First-principles data

r2SCAN gives an O atom (bonded to 3 In and 1 Zn; to 2 In and 2 Zn without the defect; 2.68 Å from the defect) at an O vacancy with one H 2.2 Å away (charge -1; as H on metal; the missing O was bonded to 2 In and 1 Zn; the metals nearest to the vacant site are In at 1.6 Å, In at 1.8 Å, Zn at 2.3 Å, In at 3.2 Å and In at 3.3 Å) in amorphous In-Zn oxide (In:Zn = 1:1) (remark: not checked against measurements; a learned potential made the glass; the structure isn't a minimum in HSE06; it may ionize in a larger cell; metals trap two of the electrons, and in HSE06 such forms are almost never as stable as charge +1; without the cell's charged background, about 0.2 eV higher per unit of positive charge; with the core hole its sign may differ) an initial-state O 1s binding-energy shift (relative to its element's mean in the defect-free film) of 0.16 eV and an initial-state O 1s binding-energy shift (relative to the same atom without the defect) of 0.01 eV.